Within binary-encounter-Bethe (BEB) theory on G0W0 levels//ωB97X-D3(BJ), gaseous VO(OiPr) (name: isopropoxooxovanadium) (remark: not checked against measurements) is found to have a Maxwellian-averaged ionization rate coefficient at an electron temperature of 2 eV of 4.2e-16 m³/s, a Maxwellian-averaged ionization rate coefficient at an electron temperature of 3 eV of 3.3e-15 m³/s, a Maxwellian-averaged ionization rate coefficient at an electron temperature of 5 eV of 2.1e-14 m³/s and a Maxwellian-averaged ionization rate coefficient at an electron temperature of 10 eV of 1.1e-13 m³/s.
Within HSE06-D3(BJ)//r2SCAN+rVV10, the reaction O-H* + TiCl4 → O-TiCl3* + HCl (first ligand exchange) on OH-covered bixbyite Y₂O₃(111), bridging OH site density 3.1 per nm² (periodic surface cell, 1.94 nm²) (remark: not checked against measurements) is found to have an adsorption energy of the reactant before it reacts (negative values mean binding) of -3.56 eV, an energy change from the separated reactants to the separated products, at the energetically preferred site found of -2.42 eV and a reaction energy from separated reactants to adsorbed products, before desorption of -2.76 eV.
the reaction Si3H8* + Cl* → SiH3SiH2SiH2* + HCl* on Ni-terminated δ-Ni2Si(100) (axes b < a < c) precovered with 5.7 Cl per nm² (1.05 nm² cell) was studied in harmonic transition-state theory on r2SCAN+rVV10//rev-vdW-DF2 (remark: the same calculation in rev-vdW-DF2 missed its lab check on clean surfaces' barriers; an adsorbed state may be short-lived; it may split as it lands; the barrier may be too high, as the path starts above the reactants' lowest state; the layer rearranges into a higher form than its reference, and a lower one may exist; close to its periodic image, so may depend on the cell's size), where its log10 of the site-normalized forward rate constant in s⁻¹ at unit coverages, 200 °C equals -6.0, its log10 of the site-normalized forward rate constant in s⁻¹ at unit coverages, 300 °C equals -2.9 and its log10 of the site-normalized forward rate constant in s⁻¹ at unit coverages, 400 °C equals -0.6.
Mo_Ta in ε-TaN(10-11) (N termination, site depth 0.6 Å) was studied in rev-vdW-DF2 (remark: this method missed its lab check on pure metals), where its substitution energy of Mo for Ta relative to bulk Mo and bulk Ta equals 1.05 eV and its ΔE_seg (this site minus the equivalent site at 3.7 Å depth) equals -0.96 eV.
the Si(OH)₂F-GeH₃ + HO₂⁻ reaction in aqueous solution (Si–Ge bond oxidation, SiGe cluster model) (3 extra explicit H2O, [etchant] = 1 M, multistep oxidation pathway) was studied in r2SCAN-D4/SMD//B3LYP-D4 (remark: this method missed its lab check; the change with temperature is unreliable; the vibrations don't confirm a saddle; ωB97M-V's barriers for Ge and SiGe are far above those from measured etch rates), where its common logarithm of the transition-state theory (TST) rate per bond per second in 1 molar etchant at 80 °C equals 8.3.
Within G0W0@ωB97X-D3(BJ)//ωB97X-D3(BJ), gaseous AlOCl2 (name: dichlorooxoaluminium) (remark: not checked against measurements) is found to have an ionization energy of occupied level 7, counted from the highest, degenerate levels grouped of 13.8 eV, an ionization energy of occupied level 8, counted from the highest, degenerate levels grouped of 14.0 eV, an ionization energy of occupied level 9, counted from the highest, degenerate levels grouped of 14.2 eV, an ionization energy of occupied level 10, counted from the highest, degenerate levels grouped of 14.5 eV, an ionization energy of occupied level 11, counted from the highest, degenerate levels grouped of 15.5 eV and an ionization energy of occupied level 12, counted from the highest, degenerate levels grouped of 15.9 eV.
the acid ionization [Fe(C₁₀H₁₃N₂O₈)(H₂O)](aq) ⇌ H⁺(aq) + [Fe(C₁₀H₁₂N₂O₈)(H₂O)]⁻(aq) (ligand, in any protonation state: ethylenediaminetetraacetate) was studied in PBE0-D3(BJ)/SMD//B3LYP-D4 with 12 explicit outer waters (remark: the same calculation in ωB97M-V/SMD missed its lab check; the method's mean absolute error on like measurements is 2.2 log units), where its negative base-10 logarithm of the acid dissociation constant at 25 °C equals 0.0.
A gallium atom occupying an aluminum lattice site next to a lanthanum atom occupying an aluminum lattice site in alpha-alumina [R-3c, no. 167] (charge -1, spin 1/2, about C1 symmetry, nucleus: O with 3 Al at 1.82 to 1.94 Å, 1 Ga at 2.13 Å and 1 La at 2.80 Å, 2.13 Å from the atom with the most spin) was studied in r2SCAN on HSE06 geometries (remark: this charge is never the stable one; in a test radical the isotropic part was over 25% off the all-electron value), where its ¹⁷O A_iso equals -180 MHz and its ¹⁷O anisotropic HFCC A_aniso (A∥ = A_iso + 2A_aniso) equals -17.3 MHz.
the Mo(CO)₆* → Mo(CO)₅* + CO* step on Si-terminated tetragonal-phase MoSi₂(112) at an Cl pre-coverage of 6.1 nm⁻² (cell cross-section 1.65 nm^2) was studied in RPBE//rev-vdW-DF2 (remark: the surface itself rearranges; the search may have missed a lower arrangement of the layer; may include a further rebuilding of the surface; it binds differently on the clean surface), where its change in apparent activation energy relative to the clean surface, both measured from the gas phase equals 0.16 eV.
Within RPBE//r2SCAN+rVV10, the ligand transfer F* + Ga(NMe2)3 → NMe2* + GaF(NMe2)2, which hands NMe2 to the added Al atom (originally bonded to 5 F) on α-AlF3(01-12) with one added AlF3 unit (1.92 nm² cell) (remark: not checked against measurements) is found to have a ΔE_ads before reaction (negative if bound) of -0.19 eV, a reaction energy from the separated reactants to the adsorbed products, before desorption of -0.63 eV and a ΔE_rxn (separated reactants → separated products, lowest-energy surface configuration found) of 0.02 eV.
A surface Ga atom (bonded to 3 O, and to Cl of the adsorbate; 0.3 Å below the adsorbate-free surface's top heavy atom) beside reacted MoO2Cl2 (split into ClMoO2 (on Ga and O) and Cl (on Ga)) on bare (010) face of beta-Ga₂O₃ (adsorption density 0.73 nm⁻²) was studied in PBEsol ΔSCF on r2SCAN+rVV10 geometries (remark: its lab check passed, but had no case like this; the surface is metastable, as it has a lower form; its calibration, in a metal, may not carry over; other products may be lower), where its Ga 2p3/2 core ionization energy (relative to the vacuum level of the surface with no adsorbate, calibrated using one experimental peak) equals 1123.06 eV.
Within HSE06, S on C's site next to interstitial C in C [Fd-3m] (charge +1, spin 1/2, about C1 symmetry, nucleus: C with 3 C at 1.43 to 1.53 Å and 1 S at 1.65 Å, 2.19 Å from the atom with the most spin) is found to have a smallest-magnitude principal value of the ¹³C hyperfine tensor of 50.2 MHz, a middle principal component of the carbon-13 HFC tensor (ordered by magnitude) of 51.0 MHz, a largest-magnitude principal value of the ¹³C hyperfine tensor of 65.3 MHz and a core-polarization contribution to the ¹³C isotropic hyperfine coupling constant of -3.52 MHz.
Within LC-ωPBE-D3(BJ)/SMD//B3LYP-D4 with no outer waters, the aqueous conversion of [Ru(CH2N5)(CH3N5)(OH)2(H2O)2] (octahedral, doublet, ligand bound by 2 ring N, protonated at ring N) to [Ru(CH2N5)2(OH)(H2O)3] (octahedral, doublet, ligand bound by 2 ring N) (balanced by liquid water; ligand, in any protonation state: 5-aminotetrazolate) (remark: not checked against measurements) is found to have a ΔG⦵ at 25 °C of 6.3 kJ/mol.
Within r2SCAN, a PKA on the S sublattice of WS₂ (tungsten disulfide) (2H polytype, bonded to 3 W, 168-atom cell at 0 K, r2SCAN+rVV10 lattice, recoil about 3° off [11-20] and 47° from a bonded neighbour, impact parameter 0.2 Å to the S atom 3.2 Å ahead, single trajectory at 24.8 eV recoil energy) (remark: not checked against measurements) is found to have a stored energy of the relaxed damage of 6.46 eV.
Within RPBE//rev-vdW-DF2, the reaction Al(Me-amd)I2* → AlI2* + Me-amd* on Al-terminated NiAl(100) (Me-amd: N,N'-dimethylacetamidinate) (remark: a bond is so stretched that an adsorbate may be little more than its pieces; the surface itself rearranges; only an estimate, as no saddle converged; further bonds break past the saddle) is found to have a reaction barrier measured from the adsorbed reactant of 1.03 eV.
Within HSE06 on r2SCAN geometries, O-doped AlAs (F-43m, 6.8×10²⁰ cm⁻³, 3.12% of As sites substituted) (without spin-orbit coupling, r2SCAN cell size and shape kept as before doping, periodically spaced neutral dopants, local point group 3m) (remark: not checked against measurements) is found to have a projection of the CBM state onto O of 0.4 % and a conduction-band-edge spin splitting ΔEc (minority − majority) of 0.029 eV.